DFT (PBEsol) predicts that a neutral silicon vacancy (V<sub>Si</sub>) in LaNi<sub>2</sub>Si in R-3m (32-atom supercell, elemental reference states) has an energy of formation of 3.57 eV.

DFT (PBEsol) gives a neutral oxygen vacancy (V<sub>O</sub>) in rutile iridium oxide (supercell of 24 atoms, under oxygen-rich conditions) an energy of formation of 3.59 eV.

DFT (PBEsol) gives a neutral W vacancy in orthorhombic Nb2WCN2 in Amm2 (vs. pure elements, 30 atoms/cell) an energy of formation of 2.02 eV.

SevenNet-0+D3(BJ) (machine-learned potential) predicts that a neutral oxygen vacancy (V<sub>O</sub>) (next to 5 Mg and 1 Zn) in Mg<sub>5</sub>ZnO<sub>6</sub> in C2/m (36-atom supercell, elemental reference states) has an energy of formation of 6.81 eV.

r2SCAN meta-GGA gives a neutral platinum vacancy (V<sub>Pt</sub>) in Ru<sub>2</sub>Pt in R32 (supercell of 24 atoms, under platinum-rich conditions) an energy of formation of 1.73 eV.

AM05 gives a neutral niobium vacancy (V<sub>Nb</sub>) in ZrNbO<sub>4</sub> in P-4m2 (24-atom supercell, elemental reference states) (remark: doubtful: it includes the strain energy of another functional's geometry) an energy of formation of 3.28 eV.

DFT (PBEsol) predicts that a neutral Cu interstitial in ZnSiN2 in P3m1 (36-atom cell, from the pure elements) has an energy of formation of 2.11 eV.

SevenNet-0 (machine-learned potential) predicts that a neutral Cu interstitial in beta-Ge3N4 in P63/m (28-atom cell, N-rich) has an energy of formation of 2.26 eV.

PET-MAD-S 1.6 (machine-learned potential) predicts that a neutral P vacancy in Nb2CP in P63/mmc (32-atom cell, from the pure elements) has an energy of formation of 2.43 eV.

WC predicts that a neutral oxygen vacancy (V<sub>O</sub>) in MnHfO<sub>3</sub> in R3c (40-atom supercell, elemental reference states) (remark: doubtful: it includes the strain energy of another functional's geometry) has an energy of formation of 6.21 eV.

DFT (PBEsol) gives a neutral magnesium vacancy (V<sub>Mg</sub>) in perovskite potassium magnesium hydride (40-atom supercell, elemental reference states) an energy of formation of 5.40 eV.

r2SCAN meta-GGA predicts that neutral carbon on the silicon site (C<sub>Si</sub>) (3-fold site) in Si<sub>2</sub>CGe in R3m (28-atom supercell, elemental reference states) (remark: doubtful) has an energy of formation of 5.68 eV.